Computed values

silver antimony disulfide [R-3]; PET-MAD-S 1.6 (machine-learned potential); lowest zone-center optical phonon frequency (negative if imaginary): 24.90 cm-1
MoPtNi [Imm2]; LDA; lowest zone-center optical phonon frequency (negative if imaginary): 151.3 cm-1